DFT results

- rhombohedral InGaSeTe (No. 160): PBE+D3(BJ) (remark: without LO-TO splitting) highest zone-center phonon frequency 250 cm-1
- monoclinic Pt2Ni3Cu (No. 10): PET-OMat-S (machine-learned potential) (remark: without LO-TO splitting) highest zone-center phonon frequency 261 cm-1
- trigonal Pd2AgSn2 (No. 156): PET-OMat-S (machine-learned potential) (remark: without LO-TO splitting) highest zone-center phonon frequency 188 cm-1
- orthorhombic Na2Au3 (No. 71): DFT-PBE (remark: without LO-TO splitting) highest zone-center phonon frequency 185 cm-1
- monoclinic BiSb3S3Te3 (No. 8): PET-OMat-S+D3(BJ) (machine-learned potential) (remark: without LO-TO splitting) highest zone-center phonon frequency 227 cm-1
- orthorhombic In3P2As (No. 44): DFT-PBE (remark: without LO-TO splitting) highest zone-center phonon frequency 312 cm-1
- tetragonal Mn2FeNi (No. 99): PET-OMat-S (machine-learned potential) (remark: without LO-TO splitting) highest zone-center phonon frequency 260 cm-1
- orthorhombic TiNbSi4 (No. 38): PET-OMat-S (machine-learned potential) (remark: without LO-TO splitting) highest zone-center phonon frequency 437 cm-1
- tetragonal WGeSi (No. 107): DFT-PBEsol (remark: without LO-TO splitting) highest zone-center phonon frequency 373 cm-1
- Al3P2As (Pmn21): DFT-PBE (remark: without LO-TO splitting) highest zone-center phonon frequency 441 cm-1
- monoclinic InGaAlN3 (No. 8): DFT-PBEsol (remark: without LO-TO splitting) highest zone-center phonon frequency 702 cm-1
- Cd2HgCl6 (C2/m): PBE+D3(BJ) (remark: without LO-TO splitting) highest zone-center phonon frequency 222 cm-1
- orthorhombic Ag2CuSn (No. 31): MACE-MPA-0 (machine-learned potential) (remark: without LO-TO splitting) highest zone-center phonon frequency 150 cm-1
- monoclinic Sn2Si3CGe4 (No. 8): DFT-PBE (remark: without LO-TO splitting) highest zone-center phonon frequency 667 cm-1
- trigonal ordered PbS0.5Se0.5 (No. 156): MACE-MPA-0 (machine-learned potential) (remark: without LO-TO splitting) highest zone-center phonon frequency 135 cm-1
- tetragonal Sr2HfRuO6 (No. 87): MACE-MPA-0 (machine-learned potential) (remark: without LO-TO splitting) highest zone-center phonon frequency 730 cm-1
- AuCuSn8 (C222): PET-MAD-S 1.6 (machine-learned potential) (remark: without LO-TO splitting) highest zone-center phonon frequency 152 cm-1
- orthorhombic Na4SbVAs4 (No. 23): DFT-PBE (remark: without LO-TO splitting) highest zone-center phonon frequency 331 cm-1
- monoclinic TaPO (No. 14): DFT-PBE (remark: without LO-TO splitting) highest zone-center phonon frequency 623 cm-1
- tetragonal MgSn3O4 (No. 107): SevenNet-0+D3(BJ) (machine-learned potential) (remark: without LO-TO splitting) highest zone-center phonon frequency 529 cm-1
- trigonal ordered Sn0.5Ge0.25Si0.25 (No. 156): PET-OMat-S (machine-learned potential) (remark: without LO-TO splitting) highest zone-center phonon frequency 305 cm-1
- tetragonal Ga2AlBi3 (No. 119): DFT-PBEsol (remark: without LO-TO splitting) highest zone-center phonon frequency 292 cm-1
- cubic PtNiSi (No. 216): SevenNet-l3i5 (machine-learned potential) (remark: without LO-TO splitting) highest zone-center phonon frequency 270 cm-1
- monoclinic Fe2Ni3Al5 (No. 12): EAM (force field) (remark: without LO-TO splitting) highest zone-center phonon frequency 312 cm-1
- WMoN2 (Pnnm): PET-OMAD-S (machine-learned potential) (remark: without LO-TO splitting) highest zone-center phonon frequency 635 cm-1
- trigonal InGaNAs (No. 156): DFT-PBE (remark: without LO-TO splitting) highest zone-center phonon frequency 468 cm-1
- orthorhombic In3PAs2 (No. 44): DFT-PBEsol (remark: without LO-TO splitting) highest zone-center phonon frequency 305 cm-1
- tetragonal IrRhNiAl3 (No. 99): PET-OMat-S (machine-learned potential) (remark: without LO-TO splitting) highest zone-center phonon frequency 393 cm-1
- rhombohedral ordered GaP0.2As0.8 (No. 160): DFT-PBEsol (remark: without LO-TO splitting) highest zone-center phonon frequency 357 cm-1
- tetragonal TiCu2Al (No. 99): EAM (force field) (remark: doubtful: it relaxed to a cell whose proportions differ from the given one's by over 8%; without LO-TO splitting) highest zone-center phonon frequency 263 cm-1
- orthorhombic ordered NiGe0.5Si0.5 (No. 26): MACE-MPA-0 (machine-learned potential) (remark: without LO-TO splitting) highest zone-center phonon frequency 342 cm-1
- monoclinic PtNiGeSi (No. 11): MACE-MPA-0 (machine-learned potential) (remark: without LO-TO splitting) highest zone-center phonon frequency 327 cm-1